Sb$_2$SeS$_2$ (Pnma), p-type conduction by HSE06 with spin–orbit coupling → 600 K Seebeck coefficient when doped to 1e+18 carriers per cubic centimeter 479 μV/K, 600 K Seebeck coefficient when doped to 1e+19 carriers per cubic centimeter 289 μV/K, 600 K Seebeck coefficient when doped to 1e+20 carriers per cubic centimeter 139 μV/K, 600 K Seebeck coefficient when doped to 1e+21 carriers per cubic centimeter 77 μV/K
Ba2BiVO6 (Cmc21), holes by HSE06 with spin–orbit coupling → 600 K Seebeck coefficient when doped to 1e+18 carriers per cubic centimeter 743 μV/K, 600 K Seebeck coefficient when doped to 1e+19 carriers per cubic centimeter 544 μV/K, 600 K Seebeck coefficient when doped to 1e+20 carriers per cubic centimeter 345 μV/K, 600 K Seebeck coefficient when doped to 1e+21 carriers per cubic centimeter 140 μV/K